Tl₂HfO₃ (P2₁/m, No. 11) | r²SCAN | calculated band gap 2.2 eV
Sc2Hf14Ga5C10Br (P-6m2) | r²SCAN | energy of formation -1.0 eV/atom
Hf₃Ta₆Ge₂C₇ (P3m1, No. 156) | r²SCAN+rVV10 | volume 13 Å³/atom
La₂FeGaO₆ (R32, No. 155) | HSE06 | calculated least direct gap 4.00 eV | density 6.96 g/cm³ | energy above competing phases 18 meV/atom
CuAu7(SeO3)8 (P-1) | HSE06 | calculated band gap with spin-orbit coupling 0.76 eV
GeSi₁₁C₁₂ (P3m1, No. 156) | r²SCAN+rVV10 | volume 10 Å³/atom
CuSeO₄ (P-1, No. 2) | r²SCAN+U+rVV10 | energy of formation -0.8 eV/atom; vs lab value: CuSeO4 (phase not stated): formation enthalpy = -114.36 kcal/mol (298 K)
Pd₂Sc₂₃Ga₇O₄₈ (P1, No. 1) | HSE06 | calculated band gap 3.0 eV
Sc₃Hf₃Hg₂PbB₈N (P31m, No. 157) | r²SCAN | volume 13 Å³/atom
thoreaulite (SnTa₂O₆) | r²SCAN | calculated band gap 2.4 eV
KTi₂OTe₂ (P4/mmm, No. 123) | r²SCAN+rVV10 | net moment 0.0 μB/atom
A15 Ta₃Ge (Pm-3n, No. 223) | PBEsol | mean surface energy of the equilibrium shape 2.18 J/m² | flatness of the equilibrium shape 1 | elongation of the equilibrium shape 1 | sphericity of the equilibrium shape 0.96 | formation energy of a 5 nm particle 0.082 eV per atom